Simulation summary

Compound & Space group & Theory & ΔE relative to the Pbcm ordered structure (33% unlike pairs) [meV per atom] \\
\hline
orthorhombic SiSeS & No. 49 & r2SCAN+D3(BJ) & 6.293 \\